Calculated properties

crystal  symmetry  system  functional  result
CsSmS2  R-3m  -  r2SCAN+rVV10  E_form -2.15 eV/atom
IrS₄  C2/m, no. 12  neutral V_Ir  r²SCAN  vacancy-induced Δμ_tot 1 μB
ScPdGe  P-62m  -  r²SCAN  magnetic moment per atom 0.00 μB per atom
cubic Na₂MoO₄  -  -  an optimally tuned hybrid (PBE-based, with a spin-orbit correction)  calculated difference between the minimum direct gap and the fundamental gap with the optimally tuned hybrid functional 0.02 eV